First-principles data

crystal; case; method; remark; initial-state O 1s binding energy relative to the average for oxygen in the defect-free film [eV]; initial-state O 1s core-level binding energy shift relative to the same atom in the defect-free structure [eV]
non-crystalline InGaZnO4; "O atom (bonded to 1 Ga and 3 Zn; 2.73 Å from the defect) at an O vacancy holding one H (charge -1; as H on metal; the missing O was bonded to 2 In and 2 Zn; nearest metals In at 2.0 Å, Zn at 2.0 Å, In at 2.5 Å, Zn at 2.8 Å and Ga at 3.6 Å)"; r2SCAN meta-GGA; "not checked against measurements; a learned potential made the glass; it may ionize in a larger cell; metals trap two of the electrons, and in HSE06 such forms are almost never as stable as charge +1; without the cell's charged background, about 0.2 eV higher per unit of positive charge; with the core hole its sign may differ"; 0.20; 0.36